Computed values

crystal; symmetry; case; theory; remark; result
NbCu₃; Pm3̄m; -; rVV10; -; volume 14.3 Å³ per atom
In2Al5As4P3; R3m; -1% biaxial strain in the (0001) plane; DFT-PBEsol; without LO-TO splitting; top optical phonon 444 cm⁻¹
In₄PSb₃; R3m; -; PET-OMAD-S (machine-learned potential); -; lowest optical phonon at the zone centre (negative if imaginary) 29.55 cm⁻¹
ScAl5N6; P3m1; -3% biaxial strain in the (0001) plane; LAK; -; theoretical smallest direct gap 3.459 eV
TaMnIrAl; F4̄3m; -; r²SCAN50; -; volume 13.8 Å³ per atom
Mg₃NiSc₄; Im3̄m; -; DFT-PBEsol; doubtful: the cell and its end members may not have kept one structure; energy of mixing from MgSc and NiSc in the Pm-3m structure 104.8 meV/atom
HfScAu₈Zn₂; P1̄; -; DFT (LDA); -; volume 16.5 Å³ per atom
NaCa₄B₃N₆; Im3̄m; -; rVV10; -; energy of formation -1.24 eV per atom